Within r2SCAN meta-GGA, cubic AlCa2O6V (No. 225) is found to have an E_f of -3.15 eV per atom.
Within r2SCAN meta-GGA, triclinic CaGaInS2Te2 (No. 1) is found to have an E_f of -1.00 eV per atom.
Within r2SCAN meta-GGA, Rb4TlF5 (I4) is found to have an E_f of -2.67 eV per atom.
Within HSE06 hybrid DFT, KCd4Sb3 (P4/mmm) is found to have an E_f of -0.25 eV per atom.
PtAl4Sn (P4/mmm) was studied in DFT (PBEsol), where its E_f equals -0.38 eV per atom.
tetragonal Al4GaN2P3 (No. 119) was studied in DFT (PBEsol), where its E_f equals -0.65 eV per atom.
Within PET-OMat-S (machine-learned potential), Cr4IrRh3 (I4/mmm) is found to have an E_f of -0.09 eV per atom.
Within MACE-MPA-0 (machine-learned potential), monoclinic AgO6Y3 (No. 10) is found to have an E_f of -2.78 eV per atom.
Within RPA@r2SCAN, tetragonal Nb3Ru (No. 123) is found to have an E_f of -0.24 eV per atom.
Pt8Cu (I4/mmm) was studied in r2SCAN+D3(BJ)-ATM+SOC, where its E_f equals -0.04 eV per atom.
tetragonal Ba2FInO3 (No. 129) was studied in HSE06 hybrid DFT, where its E_f equals -2.61 eV per atom.
Within r2SCAN+SOC, trigonal Ge2MgYZn (No. 156) is found to have an E_f of -0.49 eV per atom.
trigonal C2Nb3Sb2Ta (No. 156) was studied in DFT-LDA (remark: doubtful: it includes the strain energy of another functional's geometry), where its E_f equals -0.45 eV per atom.
Within r2SCAN meta-GGA, rhombohedral MgO3P (No. 148) is found to have an E_f of -1.92 eV per atom.
Within HSE06 hybrid DFT, cubic AgMgPdY (No. 216) (remark: doubtful: it includes the strain energy of another functional's geometry) is found to have an E_f of -0.60 eV per atom.
Within r2SCAN meta-GGA, tetragonal Li3Zn (No. 139) is found to have an E_f of -0.08 eV per atom.
tetragonal Ba2O4Ta (No. 139) was studied in HSE06 hybrid DFT, where its E_f equals -2.83 eV per atom.
monoclinic LaLuNb2O8 (No. 8) was studied in rMS-RPBEl, where its E_f equals -2.93 eV per atom.
orthorhombic Al6As5P (No. 21) was studied in PBEsol+D3 (remark: doubtful: it includes the strain energy of another functional's geometry), where its E_f equals -0.45 eV per atom.
Within DFT (PBEsol), orthorhombic MoSi4W (No. 65) is found to have an E_f of -0.53 eV per atom.
Within r2SCAN+D4, orthorhombic BiGa2O8P (No. 65) is found to have an E_f of -1.69 eV per atom.
Within rVV10, monoclinic MoS5SeSnTi (No. 8) is found to have an E_f of -0.79 eV per atom.
Within r2SCAN+rVV10, tetragonal LaNi4Zn2 (No. 139) is found to have an E_f of -0.21 eV per atom.
tetragonal Ag3BaIn (No. 107) was studied in PET-MAD-S 1.6 (machine-learned potential), where its E_f equals -0.25 eV per atom.